{"formula": "SrAg2TeSe4", "sg": "Imma", "xc": "r2SCAN+rVV10", "heat of formation [eV atom⁻¹]": -0.56}
{"formula": "Cd₂Fr₂O₃", "sg": "No. 12", "xc": "r2SCAN meta-GGA", "E(VB) − E(VB−1) [eV]": 0.00}